harmonic transition-state theory on r2SCAN+rVV10//rev-vdW-DF2 predicts that (CH3)3CNH2* decomposition to (CH3)3CNH* and H* on the (110) face of molybdenum carrying 2.3 acetylacetonate groups per square nanometer (1.75 nm² cell, acac: acetylacetonate) (remark: the same calculation in rev-vdW-DF2 missed its lab check on clean surfaces' barriers; the layer has a lower arrangement that the search missed; the barrier may be too high, as the path starts above the reactants' lowest state; any barrier to entering the layer is left out; may be too fast, as any rise to the separated fragments isn't counted) has a log10 of the reaction probability per collision from the gas (300 °C, if the layer doesn't block it) of -4.1.
harmonic transition-state theory on rev-vdW-DF2 gives the bond-breaking step CH3CH2I* → CH3CHI* + H* on fluorine-precovered iridium (111), 11.6 F nm⁻² (1.03 nm² of surface per periodic cell) (remark: this method missed its lab check on clean surfaces' barriers; any barrier to entering the layer is left out) a log10 of the reaction probability per collision from the gas (300 °C, if the layer doesn't block it) of 0.0.
harmonic transition-state theory on RPBE//rev-vdW-DF2 gives the surface reaction HCOOH_ads → COOH_ads + H_ads on Ru(0001) with 2.9 × 10¹⁴ cm⁻² of preadsorbed PF3 (1.02 nm² of surface per periodic cell) (remark: any barrier to entering the layer is left out) a log10 of the reaction probability per collision from the gas (300 °C, if the layer doesn't block it) of -8.2.
harmonic transition-state theory on r2SCAN+rVV10//rev-vdW-DF2 predicts that the reaction Rh(C2H4)2(Cp)* → Rh(C2H4)2* + (Cp)* on Rh(211) precovered with 1.7 (Cp) per nm² (1.78 nm² of surface per periodic cell) (remark: the same calculation in rev-vdW-DF2 missed its lab check on clean surfaces' barriers; the saddle has no imaginary mode on a rigid slab; the search may have missed a lower arrangement of the layer; the saddle is mainly another motion than the bond's breaking; the slab's lower magnetic state isn't used; may be too fast, as any rise to the separated fragments isn't counted) has a log10 of the reaction probability per collision from the gas (300 °C, if the layer doesn't block it) of 0.0.